DFT results

Cu3O2(SeO4) (Cmc21) was studied in DFT (r2SCAN), where its E_form equals -0.62 eV per atom.